Computed values

## AlTe (space group P63/mmc)
an optimally tuned hybrid (PBE-based, with a spin-orbit correction) results
calculated E_g,dir − E_g,fund (OT hybrid functional): 1.08 eV

## ZnLi4Ge2Te3S4 (space group C2, no. 5)
an optimally tuned hybrid (PBE-based, with a spin-orbit correction) results
calculated E_g,dir − E_g,fund (OT hybrid functional): 0.16 eV

## CdSiN2 (space group Pna21, no. 33)
an optimally tuned hybrid (PBE-based, with a spin-orbit correction) results
calculated E_g,dir − E_g,fund (OT hybrid functional): 0.53 eV

## thortveitite-type magnesium pyroarsenate (space group C2/m, no. 12)
an optimally tuned hybrid (PBE-based, with a spin-orbit correction) results
calculated E_g,dir − E_g,fund (OT hybrid functional): 0.00 eV

## RbPb4As3O12 (space group P63, no. 173)
an optimally tuned hybrid (PBE-based, with a spin-orbit correction) results
calculated E_g,dir − E_g,fund (OT hybrid functional): 0.10 eV

## Zn3Cs2S4 (space group Ibam, no. 72)
an optimally tuned hybrid (PBE-based, with a spin-orbit correction) results
calculated E_g,dir − E_g,fund (OT hybrid functional): 0.00 eV

## BPH (space group P3m1, no. 156)
an optimally tuned hybrid (PBE-based) results
calculated E_g,dir − E_g,fund (OT hybrid functional): 1.42 eV
tuned fraction of short-range exact exchange: 25.3 %
spread Ω of the Wannier function used in the optimal tuning: 2.95 Å²

## ZnHfN2 (space group P3m1)
an optimally tuned hybrid (PBE-based, with a spin-orbit correction) results
calculated E_g,dir − E_g,fund (OT hybrid functional): 0.33 eV

## InAsO4 (indium(III) arsenate) (space group Pbcn, no. 60)
an optimally tuned hybrid (PBE-based, with a spin-orbit correction) results
calculated E_g,dir − E_g,fund (OT hybrid functional): 0.02 eV

## SmLa2O3I3 (space group Cmme, no. 67)
an optimally tuned hybrid (PBE-based) results
remark: 4f levels left out
calculated E_g,dir − E_g,fund (OT hybrid functional): 0.03 eV
tuned fraction of short-range exact exchange: 46.9 %
spread Ω of the Wannier function used in the optimal tuning: 2.47 Å²

## TlGaO2(OH)2 (space group P21/m)
an optimally tuned hybrid (PBE-based, with a spin-orbit correction) results
calculated E_g,dir − E_g,fund (OT hybrid functional): 0.00 eV

## Tb2Ge2O7 (terbium pyrogermanate) (space group P41212, no. 92)
an optimally tuned hybrid (PBE-based) results
remark: 4f levels left out
calculated E_g,dir − E_g,fund (OT hybrid functional): 0.00 eV
tuned fraction of short-range exact exchange: 29.1 %
spread Ω of the Wannier function used in the optimal tuning: 1.05 Å²